DFT results

| Compound | Space group | Method | Remark | Total magnetic moment per atom [μB per atom] |
|---|---|---|---|---|
| LiBH4 | F-43m | r2SCAN | - | 0.00 |
| PtLi2P | P6_3/mmc | PBEsol | - | 0.00 |
| Sn2Cs2O3 | R-3m | LDA | - | 0.00 |
| V3Mg2CN4 | R-3m | r2SCAN | the magnetic order is undecided | 0.11 |
| Ga2WGe | P4_2/mnm | PBE | - | 0.00 |
| TlFeS2 | C2/m | r2SCAN+rVV10 | - | 0.00 |
| AgMoO6As | P2_12_12_1 | r2SCANh | - | 0.00 |
| Zn2H4C(CO3)2 | Cm | r2SCAN | - | 0.00 |